| Formula | Case | Functional | Remark | Result |
|---|---|---|---|---|
| second transition structure in the aqueous cleavage of the germanium-germanium bond of GeH(GeH₃)(OH)-GeH₃ (a cluster model of germanium) by NH₂O⁻ | 3 further explicit waters, etchant at 1 mol/L, associative path; at this point: Ge-Ge breaks | B3LYP-D4/C-PCM | the vibrations don't confirm a saddle | Ge-Ge bond distance (bond to the leaving group) 3.632 Å; imaginary-mode frequency ν_i (magnitude) 28 cm^-1 |
| third intermediate in the aqueous oxidation of the Ge-Ge bond of Ge(OH)3-GeH3 (a cluster model of germanium) by peracetic acid with HF | 3 further explicit waters, etchant at 1 mol/L, its parts already together, multistep oxidation; at this point: adduct | B3LYP-D4/C-PCM | - | Ge-Ge bond distance (bond to the leaving group) 2.456 Å; interatomic distance between Ge and F in the new bond 1.862 Å; angle between the newly bound group and the leaving group at the reaction center 97 degrees |
| second transition state in the aqueous cleavage of the Ge-Ge bond of GeH-Ge at a corner of a ten-atom cage cut from germanium and capped with H, as on a (111) face (a cluster model of germanium) by HF | 3 further explicit waters, etchant at 1 mol/L, dissociative path; at this point: Ge-F forms | B3LYP-D4/C-PCM | - | Ge-Ge bond distance (bond to the leaving group) 3.411 Å; imaginary-mode frequency ν_i (magnitude) 145 cm^-1; incipient Ge–F bond length 2.315 Å; bond angle between the attacking and departing groups 68 degrees |